Ti-site co-substituted α-PbO2-type TiO2 (1 La + 1 Sb, 16-f.u. cell), most favorable arrangement found, no external stress
functional: DFT-PBEsol
remark: the same calculation in r2SCAN+rVV10 missed its lab check; the rutile cell is partly reconstructed; the rutile cell can't hold a distortion that may lower it; the α-PbO2-type cell is partly reconstructed; these methods wrongly put other TiO2 phases below rutile; the α-PbO2-type cell's phonons weren't tested
ΔE vs. rutile: -53.6 meV per formula unit

isolated Ni adatom on Ir(111) at an A step (square microfacet)
functional: transition-state theory on r²SCAN+rVV10
remark: this method missed its lab check on barriers; functionals disagree on its spin
terrace hopping rate per path at 25 °C: 2.3e+08 s⁻¹
terrace hopping rate per path at 100 °C: 1.5e+09 s⁻¹
terrace hopping rate per path at 250 °C: 1.3e+10 s⁻¹
terrace hopping rate per path at 400 °C: 4.4e+10 s⁻¹

the gas-phase insertion B(CH3)3 + GeH2 → CH3B(CH3)GeH2CH3
functional: ωB97X-D3(BJ)
internuclear distance R(B-C) of the ruptured bond in the reaction product: 3.38 Å
Mayer's bond order for the ruptured boron-carbon bond in the reaction product: 0.00
length of the newly formed B–Ge bond in the product: 2.07 Å
B–Ge Mayer bond order in the product (new bond): 0.99
length of the newly formed Ge–C bond in the product: 1.96 Å
Ge–C Mayer bond order in the product (new bond): 1.07

amorphous In-Ga-Zn oxide (In:Ga:Zn = 3:1:1), In atom (with a share of the trapped electrons; neighbours O at 2.01, 2.15, 2.17 and 2.36 Å; nearest metal Ga at 2.63 Å; 1.63 Å from the defect) at an O vacancy with one H 4.0 Å away (charge -1; as H on metal; the missing O was bonded to 2 In and 2 Zn; the metals nearest to the vacant site are Ga at 1.6 Å, In at 1.6 Å, Zn at 2.1 Å, Ga at 3.2 Å and Zn at 3.4 Å)
functional: LAK on r²SCAN geometries
remark: such values missed their lab check, which had only other elements; a learned potential made the glass; it may ionize in a larger cell; metals trap two of the electrons, and in HSE06 such forms are almost never as stable as charge +1
¹¹⁵In quadrupolar coupling constant C_Q: 209 MHz
EFG asymmetry parameter η: 0.62

clean TiN(100) surface, ordered monolayer of the phosphonic acid C18H39O3P (R-PO(OH)2 → RPO3H* + ½ H2, R = octadecyl), 3.2 × 10¹⁴ molecules/cm², 2 per cell
functional: r²SCAN+rVV10 on rev-vdW-DF2 geometries
remark: not checked against measurements
reaction energy per molecule relative to the uncoated surface and gas-phase molecules (negative = favorable): -4.79 eV
substrate work function before coating: 2.79 eV

a-InGaZnO4 at a low density of 5.24 g/cm³, In atom (bonded to 5 O; 2.56 Å from the defect) at an O vacancy with one H 3.9 Å away (charge -1; as H on metal; the missing O was bonded to 2 In and 1 Ga; the metals nearest to the vacant site are In at 1.6 Å, In at 2.0 Å, In at 2.9 Å, In at 3.5 Å and Ga at 3.5 Å)
functional: DFT-r2SCAN
remark: not checked against measurements; a learned potential made the glass; metals trap two of the electrons, and in HSE06 such forms are almost never as stable as charge +1; without the cell's charged background, about 0.2 eV higher per unit of positive charge; with the core hole its sign may differ
initial-state In 1s core-level binding energy shift relative to the In average in the defect-free film: 0.47 eV
initial-state ΔBE(In 1s) vs. the same atom without the defect: 0.33 eV

alpha-Al2O3 [R-3c], Ge substitutional on Al, total magnetization (μB): 1 for q = -2, 0 for q = -3
functional: DFT-r2SCAN
remark: one charge is never the lowest (negative U); such values missed their lab check
reorganisation energy λ for q = -2, starting at the q = -3 equilibrium geometry: 1.59 eV
Huang–Rhys S of the final charge state -2 after a vertical transition at the geometry of charge state -3: 35
effective phonon energy at charge -2, -2/-3 configuration coordinate: 38 meV
reorganisation energy λ for q = -3, starting at the q = -2 equilibrium geometry: 1.51 eV
Huang–Rhys S of the final charge state -3 after a vertical transition at the geometry of charge state -2: 32
effective phonon energy at charge -3, -2/-3 configuration coordinate: 40 meV

Ga-Zn-O in the amorphous phase (Ga:Zn at. ratio 1:1), 11 O atoms (those within 4 Å of the defect) at an O vacancy (charge +2; the missing O was bonded to 2 Ga and 1 Zn; nearest metals Zn at 2.1 Å, Ga at 2.1 Å, Ga at 2.5 Å, Ga at 3.1 Å and Ga at 3.7 Å)
functional: DFT-r2SCAN
remark: not checked against measurements; a learned potential made the glass; includes a lasting rearrangement of the glass; without the cell's charged background, about 0.2 eV higher per unit of positive charge
average initial-state O 1s core-level binding energy shift relative to the same atoms in the defect-free structure: 0.05 eV

gaseous GeO(OH)2, name: dihydroxooxogermanium
functional: binary-encounter-Bethe (BEB) theory on G0W0 levels//ωB97X-D3(BJ)
remark: not checked against measurements
incident electron energy at maximum ionization cross section: 88 eV

ordered Hf0.5Zr0.5O2 [Pc], complex formed by a F substitutional on O and a Ti substitutional on Hf, polar orthorhombic phase, Hf and Zr in alternate (001) planes, charge -1, spin 1, on the O site with 2 Hf and 1 Zr at a mean 2.11 Å, about C1 symmetry, nucleus: F with 1 Ti at 2.19 Å, 1 Hf at 2.23 Å, 1 Zr at 2.24 Å and 1 O at 2.47 Å, part of the defect, 2.19 Å from the atom with the most spin
functional: r²SCAN on HSE06 geometries
remark: in a test radical the isotropic part was over 25% off the all-electron value
isotropic ¹⁹F hyperfine coupling constant: 6.85 MHz
anisotropic ¹⁹F hyperfine constant b (A∥ = a + 2b): -2.65 MHz

dissociation of adsorbed HCOOH into CHOH* and O* on Ru(0001) bearing 1.3 hexafluoroacetylacetonate per nm², 1.59 nm² cell, hfac: hexafluoroacetylacetonate
functional: optB88-vdW//rev-vdW-DF2
remark: the same calculation in rev-vdW-DF2 missed its lab check on clean surfaces' barriers
reverse Ea relative to isolated adsorbed products: 1.42 eV

amorphous-phase GeO2, one H2O molecule, single-cell bottleneck, center-to-nearest-atom distance 2.72 Å in the pristine glass, closest approach 1.99 Å between H and O
functional: r²SCAN on r²SCAN+rVV10 geometries
remark: not checked against measurements; a learned potential made the glass; what the saddle joins is unconfirmed; one of the path's saddles is unconfirmed, so the barrier may be too low; a lower path may be missing
energy barrier for permeation from the gas phase to the highest saddle point on the most favourable path through the glass: -0.13 eV
diffusion barrier (highest point on the lowest-barrier path through the glass, relative to the lowest-energy site): 0.70 eV

hexagonal GaN, complex formed by an O substitutional on N and a Ga vacancy, total magnetization (μB): 2 for q = 0, 1 for q = -1
functional: DFT-HSE06
remark: the spin is unsure; the carrier changes its orbital on the way; such barriers missed their lab check, and real ones can be far lower
Marcus barrier for electron capture in charge state 0: 0.73 eV

zinc-blende BN, Mn substitutional on B, charge +1, spin 1/2, about D2d symmetry, nucleus: Mn with 4 N at 1.75 Å, part of the defect and with the most spin
functional: DFT-HSE06
remark: transition-metal guests' couplings missed their lab check; the orbital term is left out, and may be large
smallest-magnitude principal value of the ⁵⁵Mn hyperfine tensor: -201 MHz
principal value of A(⁵⁵Mn) with the second-largest magnitude: -201 MHz
largest-magnitude principal value of the ⁵⁵Mn hyperfine tensor: 241 MHz
core contribution to the isotropic hyperfine coupling A_iso(⁵⁵Mn): -252 MHz

Ge(111), with one H on each top Ge atom, etch step I(g) → I (on the site's own Ge), with none of the surface's bonds parted (the first reaction of I• near the Ge-Ge back bond of (*Ge)3GeI), 1.25 nm² cell
functional: HSE06-D3(BJ)//r²SCAN+rVV10 with a CCSD(T) cluster correction
remark: not checked against measurements; without the halogen atom's spin-orbit coupling
adsorption energy E_ads prior to reaction, with negative values for exothermic adsorption: -0.38 eV

diffusion of the pair of substitutional Cu and a vacancy on Si sites along the Σ11 (113)[1-10] symmetric tilt grain boundary in fluorite CoSi2
functional: DFT-r2SCAN
remark: not checked against measurements; a lower path may exist
activation energy for migration along [33-2]: 2.46 eV